First-principles data

According to HSE06 hybrid DFT, P4O6Se (P21/c) has a computed bandgap energy of 4.04 eV.
At the rev-vdW-DF2 level, yttrium(III) telluride (P2/m, no. 10) shows a computed bandgap energy of 0.12 eV.
According to DD-r2SCANH, AlHF2 (C2/c) has a computed bandgap energy of 10.53 eV.
At the r2SCANh level, Ca2CdZnTi4O12 (Pmmn) shows a computed bandgap energy of 3.54 eV.
According to r2SCAN meta-GGA, NaAgAs2 (Pna21, no. 33) has a computed bandgap energy of 0.77 eV.
According to HSE06 hybrid DFT, Ba(N3)F (P63/mmc, no. 194) has a computed bandgap energy of 5.00 eV.
At the HSE06+D3 level, AlSbTe3 (R3m, no. 160) shows a computed bandgap energy of 0.83 eV.
According to HSE06 hybrid DFT, NaHg2InTe4 (I-4, no. 82) has a computed bandgap energy of 0.88 eV.
At the HSE06 hybrid DFT level, Mg6(NO3)(OH)7F4 (P21) shows a computed bandgap energy of 3.45 eV.
At the r2SCAN+rVV10 level, CsAu5Ga8 (Cmmm, no. 65) shows a computed bandgap energy of 0.00 eV.
According to r2SCAN meta-GGA, ZnZr2WO8 (P-1, no. 2) has a computed bandgap energy of 3.15 eV.
According to r2SCAN meta-GGA, magnesium oxide (F-43m, no. 216) has a computed bandgap energy of 4.33 eV. In experiments on MgO (Fm-3m), the band gap is 7.83 eV.